DFT results

[TPSS] ZrRu2Sn (Fm-3m), neutral Ru-on-Sn antisite defect, 32-atom cell (remark: doubtful: the average over energy may be far from the value at the Fermi level itself, and can even change the other way): mean density of states in a window of roughly ±0.4 eV centred on E_F = 0.352 states/eV per atom
[r²SCAN] Ti4CuSi4(010) slab (C2/m), 5.4 Å film: vacuum work function = 4.12 eV